Simulation summary

According to r2SCAN, InSn (P4/mmm) (+2% uniaxial strain along [100]) (remark: doubtful: the k-mesh, or the interpolation on it, may be too coarse) has a lattice parameter c of 5.221 Å, a density of 7.137 g cm⁻³, an average nearest-neighbor distance of 3.188 Å, a shortest Sn–neighbor distance in the first coordination shell of 3.188 Å, a longest Sn bond length in the first coordination shell of 3.467 Å and an average strain perpendicular to the loading direction of -0.527 %.

At the PBEsol level, Ga2Al (C2/m) (remark: doubtful) shows a lattice parameter c of 7.320 Å and an average nearest-neighbor distance of 2.670 Å.

At the r2SCAN level, PbTi2SnO6 (Amm2, no. 38) (biaxially strained by +2.4% in the (001) plane) (remark: doubtful: two programs disagree under PBEsol) shows a lattice parameter c of 8.713 Å.

According to r2SCAN, HgZn3STe3 (P3m1, no. 156) (biaxially strained by +1.6% in the (10-10) plane) has a lattice parameter c of 14.34 Å, a density of 5.943 g cm⁻³, an average nearest-neighbor distance of 2.569 Å, a shortest S–neighbor distance in the first coordination shell of 2.347 Å, a longest S bond length in the first coordination shell of 2.574 Å and a perpendicular strain ε⊥ along the (10-10) normal of -1.449 %.

At the HSE06+D3 level, O1-nickel dioxide (remark: doubtful: two programs disagree under rVV10) shows a lattice parameter c of 4.584 Å.

At the HSE06 level, SrCu2Te2 (I4/mmm) (+1.2% uniaxial strain along [100]) shows a lattice parameter c of 14.12 Å, a density of 6.258 g cm⁻³, an average nearest-neighbor distance of 2.844 Å, a shortest Cu–neighbor distance in the first coordination shell of 2.678 Å, a longest Cu bond length in the first coordination shell of 2.971 Å and an average strain perpendicular to the loading direction of -0.209 %.

At the r2SCAN level, Be2SSe (I-42d, no. 122) (uniaxial strain ε = +0.8% along [100]) shows a lattice parameter c of 10.01 Å, a density of 3.379 g cm⁻³, an average nearest-neighbor distance of 2.150 Å, a shortest Be–neighbor distance in the first coordination shell of 2.124 Å, a longest Be bond length in the first coordination shell of 2.230 Å and an average strain perpendicular to the loading direction of -0.220 %.